DFT results

Q: What does LDA give for PbH₄ (space group I4̄3m, no. 217)?
A: The effective mass of electrons is 1.11 m₀.